First-principles data

Q: What does transition-state theory on optB88-vdW//r2SCAN+rVV10 give for the reaction MoO2Cl2 → MoO2Cl* + Cl* at a full inhibitor layer of acetylacetone (enol) (bound by Hacac → C5H7O2* + ½ H2; 3.4 per nm²), less one molecule per cell, on clean TiN(100) surface (A = 1.78 nm², P = 10 Pa) (remark: not checked against measurements; from a constrained structure, not a true saddle; its electronic state is in doubt; the rate leaves out the wait in a deeper state, so may be far too fast; the top may be a constrained point on the way into the layer; with estimated vibrations)?
A: The log10 of the reverse rate constant in s⁻¹ (400 °C) is -3.9 and the log10 of the reaction probability per collision (400 °C) is 0.0.

Q: What does r2SCAN-D4//ωB97X-D3(BJ) give for the gas-phase dissociative electron attachment e⁻ + BMe2(OMe) → BMe(OMe) + CH3⁻ (remark: not checked against measurements)?
A: The thermochemical threshold energy at 0 K is 4.16 eV.

Task: estimate the GGA-PBEsol result for a single Rh adatom at an Ta-substituted B-type step of Rh(111), with every second edge atom replaced by Ta (remark: the added element's arrangement is assumed).
Answer: energy at the step's foot relative to the terrace -1.300 eV

Q: What does HSE06 ΔSCF on r2SCAN geometries give for an O atom (of a hydroxyl; neighbours Zn at 1.94 Å (which has 4 O), In at 2.09 Å (5 O); H at 0.972 Å; 0.97 Å from the defect) at interstitial H (charge +1; as a hydroxyl; nearest metals In at 2.6 Å, Ga at 2.7 Å, Zn at 2.7 Å, Zn at 2.8 Å and Ga at 3.0 Å) in amorphous InGaZnO₄ (remark: a learned potential made the glass; without the cell's charged background, about 0.2 eV higher per unit of positive charge)?
A: The core-level O 1s binding-energy shift (relative to its element's mean in the defect-free film) is 1.08 eV.

Q: What does HSE06 on r2SCAN+rVV10 geometries give for vacancy-compensated Sc-doped Pca2₁ Hf₀.₅Zr₀.₅O₂, Sc on 6.25% of cation sites and vacancies on 1.56% of O sites ((001)-oriented film at +3% biaxial strain, single Hf₁₅Zr₁₅Sc₂O₆₃ special quasirandom structure, lowest unconstrained polarization-switching path found for 32 formula units)?
A: The calculated band gap (at the transition state) is 5.1 eV.

Q: What does HSE06 on r2SCAN+rVV10 geometries give for Si-doped polar orthorhombic (Pca2_1) ZrO₂ with Si on 6.25% of cation sites, the dopants filling adjacent cation planes normal to the polar phase's c axis in turn (zero stress, Zr₃₀Si₂O₆₄ supercell, homogeneous switching with the polar and spacer layers exchanging roles)?
A: The calculated band gap (at the transition state) is 5.5 eV.

Task: estimate the r2SCAN+rVV10 result for Mo/Mo(110), single adatom at a close-packed step with alternating Mo and Sn edge atoms (remark: the adatom is metastable, as it's lower once it enters or rearranges the surface; the slab's magnetism may be an artefact; the added element's arrangement is assumed).
Answer: energy at the step's foot relative to the terrace -0.498 eV

Task: estimate the binary-encounter-Bethe (BEB) theory on Hartree-Fock orbitals with an ωB97M-V threshold result for gaseous HfHF (name: fluorohydridohafnium) (remark: not checked against measurements; Hartree-Fock's electronic state may differ from DFT's; spin-contaminated).
Answer: total electron-impact ionization cross section at 50 eV 6.38 Å², total electron-impact ionization cross section at 70 eV 6.49 Å², total electron-impact ionization cross section at 100 eV 6.20 Å², total electron-impact ionization cross section at 200 eV 4.91 Å², total electron-impact ionization cross section at 500 eV 2.93 Å² and total electron-impact ionization cross section at 1000 eV 1.79 Å²

Task: estimate the a collision-limit estimate on r2SCAN-D4//PBE0-D3(BJ) result for the gas-phase reaction CrCl → Cr + Cl (remark: not checked against measurements).
Answer: log10 of an upper bound on the high-pressure rate constant in s⁻¹ (200 °C) -27.0, log10 of an upper bound on the high-pressure rate constant in s⁻¹ (300 °C) -19.7 and log10 of an upper bound on the high-pressure rate constant in s⁻¹ (400 °C) -14.6

Task: estimate the r2SCAN+rVV10 result for Cs/1H-WS₂ free-standing monolayer with one S2 double vacancy, both S atoms of a column removed (one Cs atom) (transition-state structure for through-plane migration across the sheet).
Answer: distance from the sheet's mid-plane 0.00 Å, Bader charge of Cs 0.36 e, Hirshfeld moment of Cs 0.11 μB, net spin moment 1 μB, shortest Cs-W distance 2.51 Å and shortest Cs-S distance 3.35 Å

Task: estimate the r²SCAN result for A15 Mo₃Sn (cell and coordinates from the r²SCAN meta-GGA).
Answer: ballistic conductance per area (across the (001) plane) 0.775 ×10¹⁵ S/m², ballistic conductance per area (across the (110) plane) 0.754 ×10¹⁵ S/m² and ballistic conductance per area (across the (111) plane) 0.754 ×10¹⁵ S/m²

Q: What does DFT-LDA give for (Bi + Ta)-doped rutile TiO₂ (8-f.u. cell, Ti sites substituted with 1 Bi and 1 Ta) (lowest-energy configuration found, relaxed at zero stress, space group Cm, ideal rutile axes a ≤ b, single domain, clamped, 0 K) (remark: the same calculation in r2SCAN+rVV10 missed its lab check; the cell is polar, so this may be a frozen ferroelectric's response; undoped rutile TiO2 comes out much too soft)?
A: The mean static permittivity is 67.2, the static permittivity along a is 65.9, the static permittivity along b is 65.9 and the static permittivity along c is 69.9.

Task: estimate the r2SCAN + T-matrix and Boltzmann transport result for Gd on C's site in 3C-SiC (F-43m) (charge +3, Gd relaxed off the site, no free-carrier scattering, 1e20 defects/cm³) (remark: this method missed its lab check on dopants that give free carriers; the defect's scattering is probably a little low; may not be converged in the phonon mesh).
Answer: lattice thermal conductivity at 300 K (free paths limited by boundaries to 20 nm) 25.0 W/(m K), lattice thermal conductivity at 300 K (free paths limited by boundaries to 100 nm) 46.4 W/(m K) and lattice thermal conductivity at 300 K (free paths limited by boundaries to 1000 nm) 64.3 W/(m K)

Q: What does rev-vdW-DF2 on r2SCAN+rVV10 geometries give for single Y atom on freestanding 1H-MoS₂ monolayer with two adjacent S column vacancies (four S atoms missing) (remark: not checked against measurements; leaving the opening costs more)?
A: The barrier to pass through the sheet from where it lands is 3.11 eV.

Task: estimate the HSE06-D3(BJ)//r2SCAN+rVV10 result for the etch reaction ZrF4(s) + 2 PMe3(g) → ZrF4(PMe3)2(g) of bulk ZrF4 (C2/c) (remark: only r2SCAN+rVV10 has a lab check's verdict).
Answer: overall reaction energy per atom removed 0.66 eV

Task: estimate the DFT-LDA result for sphalerite-type GaN with Zn and Ti occupying 8.33% and 8.33% of the cation sublattice, respectively (fully relaxed Ga₄₀Zn₄Ti₄N₄₈ supercell, one special quasi-random structure) (remark: not checked against measurements).
Answer: lattice constant a 4.469 Å

Task: estimate the HSE result for substitutional N on the O site in amorphous In-Ga-O (In:Ga = 1:2) (at an O site with original Ga–O bond lengths of 1.88, 1.94, 2.03 and 2.07 Å) (remark: a learned potential made the glass; not checked against measurements, and a related check on crystals missed; a single hole may be bound too weakly; one site in one model).
Answer: transition level below conduction band (+1/0) 0.81 eV, transition level below conduction band (0/-1) 1.29 eV, transition level above valence band (+1/0) 2.25 eV and transition level above valence band (0/-1) 1.77 eV

Task: estimate the r²SCAN result for an O atom (bonded to 2 In and 1 Ga; 2.99 Å from the defect) at interstitial H (charge -1; as H on metal; nearest metals Ga at 1.6 Å, Ga at 2.1 Å, Ga at 3.1 Å, In at 3.2 Å and In at 3.2 Å) in amorphous 3:1:1 indium-gallium-zinc oxide (remark: such values missed their lab check; a learned potential made the glass; usually not the lowest form at this charge).
Answer: quadrupole coupling C_Q of ¹⁷O 5.49 MHz and field-gradient asymmetry η 0.41

Task: estimate the HSE result for an O vacancy holding two H in amorphous In-Ga-Zn oxide (In:Ga:Zn = 3:2:1) (8 sampled sites that can trap electrons, Fermi level at the conduction band minimum) (remark: a learned potential made the glass; not checked against measurements).
Answer: share of sites whose stable charge is +2 100 %

Q: What does r2SCAN+rVV10 give for a free-standing (-111) film of 6 cation layers cut from monoclinic (P21/c) ZrO2 (bare, doped with 1 Al for Zr and 1 interstitial H per 44 Å² cell, dopants in the middle layers) (remark: not checked against measurements)?
A: The mean effective coordination number of Al is 5.7, the mean bond length of Al is 1.944 Å, the mean Bader charge of Al is 2.52 e, the shortest distance from Al to H is 2.24 Å and the mean change in the bond vectors far from the dopants is 0.05 Å.

Q: What does rev-vdW-DF2 give for the dissociation of adsorbed AlH(N(CH₃)₂) into adsorbed AlH and adsorbed N(CH₃)₂ on Al-terminated Al₃Ti(110)?
A: The Al-N distance in the transition state (breaking bond) is 3.02 Å, the magnitude of the transition state's imaginary frequency (rigid slab) is 132 cm-1, the net Bader charge on the adsorbate in the transition state is -0.87 e and the zero-point correction to the forward barrier is -0.05 eV.

Q: What does r2SCAN+rVV10 give for the reaction Zn(acac)2* → Zn(acac)2(g) at the added Zn atom (originally bonded to 5 F) on ZnF2(110) with one added ZnF2 unit (1.65 nm² cell) (remark: not checked against measurements)?
A: The desorption energy of the etch product is 2.90 eV.

Q: What does r2SCAN+rVV10//rev-vdW-DF2 give for the reaction Ni(EtCp)* → Ni* + (EtCp)* on Ni(111) (remark: the same calculation in rev-vdW-DF2 missed its lab check; the saddle has no imaginary mode on a rigid slab; DFT didn't follow the whole path)?
A: The activation barrier from the adsorbed reactant is 0.67 eV.

Task: estimate the r2SCAN+rVV10 result for monoclinic Hf₀.₅Zr₀.₅O₂, space group P21/c, with Ti substituted on 12.5% of the cation sublattice (on a (001) polar-phase template at 0% epitaxial strain, in its own energetically favored orientation, one Hf₁₄Zr₁₄Ti₄O₆₄ quasirandom configuration).
Answer: volume per cation site 33.77 Å³ and mean in-plane stress (positive if tensile) 0.1 GPa

Q: What does rev-vdW-DF2//r2SCAN+rVV10 give for MeSH adsorbed on dried amorphous SiO2, with strained, exposed Si and 1.4 free OH per nm² (non-dissociative adsorption, θ = 0.69 nm⁻²) (remark: the same calculation in r2SCAN+rVV10 missed its lab check; one small patch, and a learned potential made the glass; the surface is metastable, as it has a lower form)?
A: The adsorption energy (negative if bound) is -0.93 eV.

Task: estimate the ωB97M-V//ωB97X-D3(BJ) result for the gas-phase dissociation CuCl(PMe3)⁻ → Cu(PMe3)⁻ (as loosely held pieces) + Cl (remark: not checked against measurements; the ion is at best metastable; a dipole-bound anion wouldn't show in this basis).
Answer: dissociation energy at 0 K 4.05 eV

Task: estimate the PBEsol on r2SCAN+rVV10 geometries result for Hf in place of Nb at the 180° domain wall on (11-20) in R3c LiNbO3 (the Y wall, charge -1, defect at (0, 0, 0) of the non-polar parent's rhombohedral cell, one defect per 82 Å² of wall) (remark: not checked against measurements).
Answer: barrier for the same area of wall without the defect 0.172 eV

Q: What does DD-RSH-CAM give for B on O's site in tetragonal BaTiO3 (P4mm) (on the 1b site with 2 Ti neighbours at a mean 2.05 Å) (remark: the perfect host is probably unstable at 0 K; not converged with the cell's size; a charge may not be stable)?
A: The transition level above valence band (+3/-2) is 3.96 eV, the transition level below conduction band (+3/-2) is 0.39 eV, the transition level above valence band (-2/-3) is 4.11 eV and the transition level below conduction band (-2/-3) is 0.25 eV.

Task: estimate the r2SCAN+rVV10 result for Cu_3/m-HfO₂(1̄11) (clean surface) (most stable isomer lying flat on the surface).
Answer: shortest Cu-Cu distance within the cluster 2.29 Å, shortest distance to a surface O atom 1.90 Å, net Bader charge on the cluster 0.16 e, net Hirshfeld spin moment on the cluster 0.6 μB and adhesion energy against the free cluster frozen in this shape (positive if bound) 3.56 eV

Q: What does rev-vdW-DF2 give for dissociation of adsorbed CH₂NH₂ into CH₂NH* and H* on Si-terminated C54 TiSi₂(111) (remark: this method missed its lab check)?
A: The activation barrier from the adsorbed reactant is 0.96 eV.

Task: estimate the harmonic transition-state theory on r2SCAN+rVV10//rev-vdW-DF2 result for the elementary step SiClN(C(CH₃)(NCH₃))(CH₃)* → SiCl* + Me-amd* over Ni-terminated δ-Ni₂Si(100) in the b < a < c setting (Me-amd: N,N'-dimethylacetamidinate) (remark: the same calculation in rev-vdW-DF2 missed its lab check on barriers).
Answer: log10 of the forward rate constant in s⁻¹ (200 °C) 4.9, log10 of the forward rate constant in s⁻¹ (300 °C) 6.2, log10 of the forward rate constant in s⁻¹ (400 °C) 7.1 and log10 of the backward rate constant in s⁻¹ (300 °C, per site at unit coverages) 10.0

Q: What does r2SCAN+rVV10 give for SiH3(NiPr2) adsorbed on hydroxylated anatase TiO2(001), with 4.7 terminal OH per nm² (coverage 0.78 per nm², intact) (remark: not checked against measurements; the real surface's reconstruction is left out)?
A: The adsorption energy (negative if bound) is -0.90 eV.